According to r2SCAN meta-GGA, the (001) surface of Fe7Co (C2/m) (ending in half a plane of Fe over Fe, Fe, Fe and Co) has a moment within spheres of topmost atoms (Fe) of 3.05 μB and a moment within spheres of topmost atoms (Co) of 1.94 μB.

At the r2SCAN meta-GGA level, the (131) surface plane of VCrB3 (Cmcm) (terminated by B over CrB2) shows a moment within spheres of topmost atoms (Cr) of 1.91 μB.

At the r2SCAN+U level, the (11-1) surface plane of Ni3Se4O10Cl2 (C2/m) (terminated by Cl over Ni) shows a moment within spheres of topmost atoms (Ni) of 1.63 μB.

According to r2SCAN meta-GGA, the (010) surface plane of PrCrB4 (Pbam) (terminated by 2 B over Pr) (remark: 4f moments left out) has a moment within spheres of topmost atoms (Cr) of 1.65 μB.

According to r2SCAN meta-GGA, the (001) surface plane of LaMnCoGe2 (I-4m2) (terminated by a half layer of La over Ge) has a moment within spheres of topmost atoms (Mn) of 3.51 μB and a moment within spheres of topmost atoms (Co) of 1.72 μB.

According to r2SCAN meta-GGA, the (101) surface plane of YFe2B2 (I4/mmm) (terminated by B over Fe) has a moment within spheres of topmost atoms (Fe) of 1.94 μB.

At the r2SCAN meta-GGA level, the (100) surface plane of L21 Co2TiGa (terminated by a half layer of Co over TiGa) shows a moment within spheres of topmost atoms (Co) of 1.50 μB.

According to r2SCAN+rVV10, the (100) surface plane of FeC6H2O4N2·2H2O (P-1) (terminated by H (out of H2O) over HO (out of H2O) and O) has a moment within spheres of topmost atoms (Fe) of 3.61 μB.

At the r2SCAN meta-GGA level, the (10-10) surface plane of Mn3Al10 (P6_3/mmc) (terminated by 2 Al over 2 Al and Mn) shows a moment within spheres of topmost atoms (Mn) of 3.67 μB.

According to r2SCAN meta-GGA, the (10-10) surface plane of YbAgSi (P-62m) (terminated by a half layer of YbAgSi over Ag) has a moment within spheres of topmost atoms (Yb) of 0.09 μB.

At the r2SCAN meta-GGA level, the (100) surface of U2W3Si4 (P21/c) (ending in Si over U) shows a moment within spheres of topmost atoms (U) of 2.29 μB.

At the r2SCAN meta-GGA level, the (11-1) surface plane of Gd2Re3B6 (C2/c) (terminated by B over Gd) shows a moment within spheres of topmost atoms (Gd) of 7.02 μB.